First-principles data

Compound  Symmetry  System  Functional  Remark  Seebeck coefficient S at T = 300 K and doping concentration 1e+18 cm⁻³ [μV/K]  Seebeck coefficient S at T = 300 K and doping concentration 1e+19 cm⁻³ [μV/K]  Seebeck coefficient S at T = 300 K and doping concentration 1e+20 cm⁻³ [μV/K]  Seebeck coefficient S at T = 300 K and doping concentration 1e+21 cm⁻³ [μV/K]
tetragonal MgAl2SiN4  I-42m  hole carriers  HSE06 + spin-orbit coupling  -  761  563  366  177
cubic Sc2(CO3)3  I213  hole carriers  r2SCAN + spin-orbit coupling  The holes are so heavy that they may hop rather than move in bands, which the calculation assumes  829  630  432  231
La2CuS4  P21/c  electrons  HSE06 + spin-orbit coupling  -  -667  -469  -274  -89
orthorhombic WTe2  -  hole carriers  r2SCAN + spin-orbit coupling  The undoped crystal's own electrons and holes change the coefficient by 10 μV/K or more up to 10²⁰ per cm³ at 300 K, up to 10²¹ at 600 K and up to 10²¹ at 900 K, and the second set's often at heavier doping and lower temperature too. Those values, of which some even have their sign reversed, hang on the overlap, and on giving electrons and holes the same relaxation time. r2SCAN can close a real gap. HSE06 gives these bands no gap  -18  -15  14  77
monoclinic La3Y13O24  C2  hole carriers  HSE06 + spin-orbit coupling  -  667  469  271  74
rhombohedral GaSiTe  R-3m  CB electrons  HSE06 + spin-orbit coupling  -  -479  -284  -114  -46
half-Heusler TaFeSb  F-43m  electrons  HSE06 + spin-orbit coupling  -  -472  -277  -108  -31
triclinic ZnInAlTe3Se  P1  CB electrons  HSE06 + spin-orbit coupling  -  -430  -244  -104  -30
orthorhombic Rb2Li14Pb3O14  Immm  CB electrons  HSE06 + spin-orbit coupling  -  -420  -228  -78  -19
orthorhombic Rb2Se3  Cmc21  hole carriers  HSE06 + spin-orbit coupling  -  658  460  264  84
monoclinic Cu(C4H4N2)(SCN)  P21  CB electrons  HSE06 + spin-orbit coupling  The electrons are so heavy that they may hop rather than move in bands, which the calculation assumes  -740  -542  -344  -158
Ca3SiN3F  C2/c  holes  HSE06 + spin-orbit coupling  -  685  487  294  126